Crystal	Functional	Remark	lg(k_fwd/s⁻¹) at 200 °C	lg(k_fwd/s⁻¹) at 300 °C	lg(k_fwd/s⁻¹) at 400 °C	Base-10 logarithm of the per-site reverse rate constant in s⁻¹ at 300 °C and unit coverages
dissociation of adsorbed CHCO into adsorbed CHC and O on Ir(100)	harmonic transition-state theory on rev-vdW-DF2	this method missed its lab check on barriers	-3.9	-1.0	1.0	-1.0